First-principles data

[DFT-r2SCAN] MgHgTe2 (R3m): mass density = 5.76 g cm⁻³, energy relative to competing phases = 11 meV atom⁻¹, crystal binding energy relative to isolated atoms = 2.30 eV atom⁻¹
[DFT-r2SCAN] NpNi2Si2 (I4/mmm): mass density = 9.06 g cm⁻³, energy relative to competing phases = 17 meV atom⁻¹, crystal binding energy relative to isolated atoms = 5.32 eV atom⁻¹, density of states at the Fermi energy = 0.83 per eV per atom
[DFT-r2SCAN] ScZr3O (Pm-3m): mass density = 5.90 g cm⁻³, energy relative to competing phases = 147 meV atom⁻¹, crystal binding energy relative to isolated atoms = 5.94 eV atom⁻¹, density of states at the Fermi energy = 1.02 per eV per atom
[r2SCAN+rVV10] KHoTe2 (R-3m): mass density = 5.49 g cm⁻³, energy relative to competing phases = -158 meV atom⁻¹
[r2SCAN+rVV10] LiLaBi (P6_3/mmc): mass density = 7.30 g cm⁻³, energy relative to competing phases = 6 meV atom⁻¹, crystal binding energy relative to isolated atoms = 3.70 eV atom⁻¹, density of states at the Fermi energy = 0.65 per eV per atom
[DFT-r2SCAN] Bi3ScO6 (Ia-3): mass density = 8.09 g cm⁻³, energy relative to competing phases = 123 meV atom⁻¹, crystal binding energy relative to isolated atoms = 4.60 eV atom⁻¹
[DFT-r2SCAN] Ba2Cu4ThO8 (Cmmm): mass density = 7.06 g cm⁻³, energy relative to competing phases = 26 meV atom⁻¹, crystal binding energy relative to isolated atoms = 5.23 eV atom⁻¹, density of states at the Fermi energy = 0.15 per eV per atom
[r2SCAN+D4] AsSe (Pbcn): mass density = 5.16 g cm⁻³, energy relative to competing phases = 18 meV atom⁻¹ [observed: AsSe (monoclinic, P21/c): density = 4.811 g/cm³]